a free-standing (001) film of 6 cation layers cut from monoclinic (P21/c) ZrO2, with 1 × (O added as a peroxide) on each face per 27 Å² cell; one-shot HSE06 on r²SCAN+rVV10 orbitals and geometries (remark: not checked against measurements; the k-mesh can miss a band edge); ionisation energy (mean of both faces) 7.89 eV; electron affinity (mean of both faces) 2.74 eV; calculated band gap (counting any surface states) 5.16 eV
freestanding nanosheet of polar Pmn2_1-phase HfO2 with (100) faces and 5 cation layers, pristine surface, indexed using lattice parameters 3.4, 5.1 and 3.8 Å; one-shot HSE06 on r²SCAN+rVV10 orbitals and geometries (remark: not checked against measurements; the k-mesh can miss a band edge); ionisation energy (mean of both faces) 6.23 eV; electron affinity (mean of both faces) 1.71 eV; calculated band gap (counting any surface states) 4.52 eV
freestanding (100)-oriented monoclinic Hf0.5Zr0.5O2 (P21/c) thin film with a thickness of 6 cation layers, alternating Hf and Zr planes, 2 H2O adsorbed per 27 Å² cell on each surface; HSE06 on r²SCAN+rVV10 geometries (remark: this method missed its lab check; sensitive to the arrangement of H; the k-mesh can miss a band edge); ionisation energy (from the bulk band edge, mean of both faces) 7.50 eV